DFT results

SrPd2Ag3 in Amm2 by DFT-r2SCAN => enthalpy of formation -0.35 eV atom⁻¹
Tc2BH in R-3m by DFT-r2SCAN => enthalpy of formation -0.17 eV atom⁻¹
ZrTiTe2 in P-6m2 by r²SCAN+rVV10 => enthalpy of formation -0.90 eV atom⁻¹
Cs2Na2ZrTe4 (cesium sodium zirconium telluride) in C222 by r²SCAN+rVV10 => enthalpy of formation -1.18 eV atom⁻¹